With DFT-HSE06, we obtain for tetragonal LaEu2SnN (lanthanum europium tin nitride) in P4/mmm a calculated Eg of 0.0 eV.
Calculations on orthorhombic YAlTe3 (yttrium aluminum telluride) in Ama2 with r²SCAN+rVV10 yield an average electron effective mass of 0.50 m0.
Calculations on monoclinic NaAcSn2Br8 (sodium actinium tin bromide) in P2/m with r²SCAN+rVV10 yield a formation energy of -1.4 eV/atom.
Calculations on triclinic C8H18BrNO2SZn in P-1 with DFT-r2SCAN yield a r2SCAN band gap without spin-orbit coupling of 4.65 eV.
Calculations on tetragonal intermetallic LaSc4Ga5 in P4/mmm with DFT-r2SCAN yield a bulk modulus B0 of 77 GPa.
With r²SCAN shifted to the HSE06 gap, we obtain for tetragonal K2TaO3F in I4mm a refractive index perpendicular to the c axis at 589 nm of 1.83 and a refractive index n in the crystallographic c direction at λ = 589 nm of 1.77.
With r²SCAN+rVV10, we obtain for tetragonal Li2AgAuI4 (lithium silver gold iodide) in I-42m an E above hull of 71 meV per atom, a cohesive energy per atom of 2.70 eV/atom, a density of 5.24 g/cc and a DFT+SOC formation energy of -0.670 eV/atom.
With DFT-r2SCAN, we obtain for orthorhombic TmNiB4 (thulium nickel boride) in Pbam a R(450 nm) of 38 %, a R(550 nm) of 37 %, a R(633 nm) of 42 % and a R(650 nm) of 42 %.
With DFT-r2SCAN, we obtain for orthorhombic Cu2CdGeSe2S2 in Fmm2 an electron occupation of the 3d subshell per copper atom of 9.8, a mean energy of the filled copper 3d states measured from the valence band edge of -1.86 eV, an electron occupation of the 4d subshell per cadmium atom of 10, a mean energy of the filled cadmium 4d states measured from the valence band edge of -8.98 eV, an electron occupation of the 4s subshell per germanium atom of 1.3 and a mean energy of the filled germanium 4s states measured from the valence band edge of -10.47 eV.
With DFT-r2SCAN, we obtain for orthorhombic intermetallic Ti6TaIn5 in Cmmm a partial DOS of Ti 3d states at EF per eV and Ti atom of 0.75, a partial DOS of Ta 5d states at EF per eV and Ta atom of 0.64, a partial DOS of In 5s states at EF per eV and In atom of 0.011 and a partial DOS of In 5p states at EF per eV and In atom of 0.15.
Calculations on triclinic intermetallic Eu8In3 in P-1 with DFT-r2SCAN yield a density of states at the Fermi level of 0.68 per eV per atom.
With DFT-r2SCAN, we obtain for monoclinic TlPb2InF8 (thallium lead indium fluoride) in P2/m a closest In–F contact distance of 2.10 Å, a closest Pb–F contact distance of 2.43 Å and a closest Tl–F contact distance of 2.69 Å.
With DFT-r2SCAN, we obtain for orthorhombic intermetallic Sc3CoPd in Fmmm a closest Sc–Co contact distance of 2.50 Å and a nearest-neighbour Pd–Pd distance of 2.63 Å.
Calculations on V6O7F5 in Pm with r²SCAN+U yield an electron occupation of the 3d subshell per vanadium atom of 3.0, a vanadium 3d band centre (filled states only, Fermi level at zero) of -2.80 eV, an electron occupation of the 2p subshell per oxygen atom of 4.9, an oxygen 2p band centre (filled states only, Fermi level at zero) of -4.39 eV, an electron occupation of the 2p subshell per fluorine atom of 5.6 and a fluorine 2p band centre (filled states only, Fermi level at zero) of -6.72 eV.
With DFT-r2SCAN, we obtain for orthorhombic intermetallic Tb11Ni4In9 in Cmmm an electron occupation of the 5p subshell per indium atom of 2.3 and an indium 5p band centre (filled states only, Fermi level at zero) of -2.20 eV.
Calculations on orthorhombic GdPS in Pnma with DFT-r2SCAN yield a bulk modulus B0 of 83 GPa.
Calculations on tetragonal intermetallic MgRh2Ga in P4/mmm with DFT-r2SCAN yield an elastic modulus c11 of 282 GPa, an elastic modulus c12 of 114 GPa, an elastic modulus c13 of 105 GPa, an elastic modulus c33 of 249 GPa, an elastic modulus c44 of 95.7 GPa and an elastic modulus c66 of 97.4 GPa.
Calculations on Ca2Cu3ZnP4 in P-4m2 with DFT-r2SCAN yield an unscreened Drude plasma energy of 4.59 eV, a minimum unscreened plasma energy over polarizations of 0.83 eV, a lowest plasmon frequency of 16.53 eV, a solar-weighted absorptance of an optically thick sample of 54 %, a luminous transmittance of a 10 nm thick film of 39 % and a hyperbolic spectral bandwidth Δ(ħω) of 0.98 eV.
Calculations on La5AgSe8 in I-4 with r²SCAN+rVV10 yield an E above hull of 16 meV per atom, a cohesive energy per atom of 5.39 eV/atom and a density of 6.48 g/cc.
With DFT-r2SCAN, we obtain for Cd2Nb2O7 in Fd-3m a principal component of the electric field gradient at the cadmium site of -16.5 ×10²¹ V/m², an electric field gradient asymmetry η at the cadmium nucleus of 0.00, a principal component of the electric field gradient at the niobium site of 3.42 ×10²¹ V/m², an electric field gradient asymmetry η at the niobium nucleus of 0.00, a Nb NQCC (absolute value) of 26.5 MHz and a highest ν_NQR(Nb) of 4.41 MHz.
Calculations on hexagonal Tb6FeSb2 (terbium iron antimonide) in P-62m with r²SCAN+rVV10 yield a site-projected moment m(Fe), neglecting 4f moments of -2.67 μ_B.
With DFT-r2SCAN, we obtain for rhombohedral intermetallic Sc4Ru2RhSn in R-3m a worst-axis resistivity scaling figure of merit ρ0 × λ of 22.9 ×10⁻¹⁶ Ω m².
Calculations on Na2MgGaF7 weberite with r²SCAN with spin–orbit coupling yield a spin splitting ΔEVB of 0.00 meV, a valence-band spin-splitting strength αv of 0.00 eV Å, a spin-orbit-induced spin splitting in the conduction band of 0.00 meV and a coefficient α of the linear-in-k spin splitting in the conduction band of 0.00 eV Å.
Calculations on tetragonal intermetallic Ti2CoAg in P4/mmm with DFT-r2SCAN yield a partial DOS of Ti 3d states at EF per eV and Ti atom of 1.21, a partial DOS of Co 3d states at EF per eV and Co atom of 0.28 and a partial DOS of Ag 4d states at EF per eV and Ag atom of 0.067.